NbIrSi [No. 62] | r²SCAN with spin–orbit coupling (remark: The undoped crystal's own electrons and holes change the coefficient by 10 μV/K or more up to 10²¹ per cm³ at 300 K, up to 10²¹ at 600 K and up to 10²¹ at 900 K, and the second set's often at heavier doping and lower temperature too. Those values, of which some even have their sign reversed, hang on the overlap, and on giving electrons and holes the same relaxation time. HSE06 gives these bands no gap) | intrinsic Seebeck coefficient along the a axis at room temperature: -5 μV K⁻¹ | intrinsic Seebeck coefficient along the a axis at 600 K: -7 μV K⁻¹ | intrinsic Seebeck coefficient along the a axis at 900 K: -6 μV K⁻¹ | Seebeck coefficient S$_{b}$ of the undoped material at room temperature: -3 μV K⁻¹ | Seebeck coefficient S$_{b}$ of the undoped material at 600 K: -7 μV K⁻¹ | Seebeck coefficient S$_{b}$ of the undoped material at 900 K: -10 μV K⁻¹
YInS$_{2}$ [No. 160] | r²SCAN and r²SCAN+rVV10 (remark: signs depend on the cell's orientation) | Pockels tensor component r$_{33}$ (electronic part): 0.94 pm/V | Pockels tensor component r$_{22}$ (electronic part): -1.51 pm/V | Pockels tensor component r$_{13}$ (electronic part): -0.63 pm/V | Pockels tensor component r$_{51}$ (electronic part): -0.55 pm/V
AgMnO$_{2}$ [No. 12], T = 300 K | r²SCAN+U | κ$_{L}$ along a: 8.9 W/(m·K) | κ$_{lat}$ (b axis): 34 W/(m·K) | κ$_{L}$,c: 26 W/(m·K)
BaThBr$_{6}$ [No. 51], T = 300 K | r²SCAN+rVV10 | 50% thermal conductivity accumulation frequency at 100 nm grain size: 30 cm-1 | 90% thermal conductivity accumulation frequency at 100 nm grain size: 100 cm-1